PET-OMat-S (machine-learned potential) gives β-WB (+2.4% uniaxial strain along [010], other dimensions held) a lowest q = 0 optical phonon frequency ν_opt (minus sign if imaginary) of 140.5 cm^-1.
N12 gives monoclinic RhScBr₆ (C2) (remark: doubtful) a direction-averaged hole mass mh (harmonic mean) of 3.175 m₀.
rVV10 predicts that TiZrSSe3 (P3m1) has a D(E) averaged from about 0.2 eV below to about 0.2 eV above EF of 0.474 states/eV per atom, an arithmetic mean of the Voigt and Reuss shear moduli of 13.83 GPa, a polycrystalline Young's modulus (Hill) of 37.18 GPa, an elastic stiffness coefficient c11 of 113.0 GPa, an elastic stiffness coefficient c12 of 43.55 GPa and an elastic stiffness coefficient c13 of 15.25 GPa.
LDA predicts that MnCN2 (P-6m2) (remark: doubtful: it includes the strain energy of another functional's geometry) has a formation energy from the elements of -0.21 eV/atom.